Simulation summary

1. Sn₂Li₄Se₃STe₂ (space group P1, no. 1): DFT-PBEsol (remark: doubtful) average Li-site bond length (4 nearest neighbors) 2.578 Å